compound; symmetry; system; method; remark; result; experiment
Pd3S4; Fd-3m, cubic; substitutional chlorine on the sulfur site (ClS), 1 out of 32; hybrid DFT (HSE06); -; density of states within about 0.4 eV of the Fermi energy 0.281 states/eV per atom; -
LaIr2Ge2; P4/nmm, tetragonal; (100) face, 6.4 Å thick film; hybrid DFT (HSE06); -; vacuum work function 3.91 eV; -
Ti4GaC2As; P-6m2, hexagonal; substitutional niobium on the titanium site (NbTi) (site 2 of 2), 1 out of 16; r2SCAN+SOC; doubtful: it includes the strain energy of another functional's geometry; substitution energy E_sub 0.27 eV; -
Ba4Nb3O10; I4/mmm; -; hybrid DFT (HSE06); -; density of states within about 0.4 eV of the Fermi energy 0.232 states/eV per atom; -
chalcopyrite CdSnSb2; -; (110) face, 18.4 Å thick film; HISS+SOC; -; electron affinity 4.30 eV; -
CeRu2Ge2; I4/mmm; neutral Ge-on-Ru antisite, 25-atom cell; DFT (PBEsol); -; "average outward displacement of the defect's nearest neighbors 0.125 Å; maximum host-atom displacement Δr_max 0.126 Å"; -
BaInTeO6; P312, trigonal; -; DFT (PBEsol); -; compression modulus 78 GPa; -
ordered In0.5Ga0.5As; Pmc21, orthorhombic; (010) face, 21.6 Å thick film; hybrid DFT (HSE06); -; calculated Eg 0.96 eV; In0.5Ga0.5As (alloy, F-43m): band gap 0.72 eV (polycrystal, 300 K, direct, n = 5e16 to 2.5e18 cm-3, photoconductivity)
Pt3Ni4Ge4; P3m1; -; hybrid DFT (HSE06); -; density of states within about 0.4 eV of the Fermi energy 0.314 states/eV per atom; -
SrSc4Ni5; P4/mmm, tetragonal; -; DFT (PBEsol); -; density of states within about 0.2 eV of the Fermi energy 0.630 states/eV per atom; -
Co5Ni2; -; (001) film, about 11 Å thick ({210} on the underlying cubic axes), with Ru for the outermost Co; SOGGA; -; magnetization M 1.35 Bohr magnetons per atom; -
MoSCl3; P-1, triclinic; substitutional oxygen on the chlorine site (OCl) (site 2 of 3), 1 out of 24; r2SCAN+rVV10; -; "total magnetic moment per cell 7 Bohr magnetons; maximum local spin moment 0.764 Bohr magnetons"; -
La3Co3Bi; P63/m, hexagonal; (0001) face, 10.6 Å thick film; hybrid DFT (HSE06); -; vacuum work function 2.75 eV; -
MnCo8; I4/mmm, tetragonal; (001) face, 6.9 Å thick film; hybrid DFT (HSE06); doubtful: the cells may be in different spin or electronic states, so their differences needn't come from the stated change; vacuum work function 4.02 eV; -
CeCr2CSi2; P4/mmm, tetragonal; neutral silicon-on-carbon antisite defect (SiC), simulation box of 24 atoms; DFT (r2SCAN); -; density of states within about 0.4 eV of the Fermi energy 1.058 states/eV per atom; -
Mg4NiAu2; R-3m; -; hybrid DFT (HSE06); -; density of states within about 0.2 eV of the Fermi energy 0.301 states/eV per atom; -
PtPS; P213, cubic; -; sX-LDA; -; calculated Eg 0.00 eV; -
Sc2GaAlAs4; Amm2; -; DFT (PBEsol); -; "hole effective mass (harmonic mean over directions) 0.772 m_0; Γ-point frequency of the computational cell's topmost phonon branch 327.0 cm^-1; Voigt–Reuss–Hill shear modulus 6.63 GPa; E_VRH 19.22 GPa; Poisson's ratio (Voigt–Reuss–Hill average) 0.449; polycrystalline longitudinal sound velocity 4.262 km/s"; -
MgZr2; C2/m, monoclinic; -; hybrid DFT (HSE06); doubtful: it includes the strain energy of another functional's geometry; enthalpy of formation 0.02 eV/atom; -
Sr2CuO3; Immm, orthorhombic; substitutional antimony on the copper site (SbCu), 1 out of 5; DFT (r2SCAN); doubtful; substitution energy E_sub 0.29 eV; -
Na3Ca2TaO6; Fddd, orthorhombic; (001) face, 9.8 Å thick film; r2SCAN+rVV10; -; ionization energy 3.95 eV; -
KNa2LaCl6; R3; Pb substituting for Na (site 1 of 2), 1 in 6; r2SCAN+D3(BJ); -; "total magnetic moment per cell 1 Bohr magnetons; maximum local spin moment 0.294 Bohr magnetons"; -
ZrNb2C3; Immm, orthorhombic; -; hybrid DFT (HSE06); -; calculated Eg 0.00 eV; -
hexagonal VSi2; -; (11-20) face, 7.6 Å thick film; DFT (PBEsol); -; surface energy per unit area 2.50 J m⁻²; -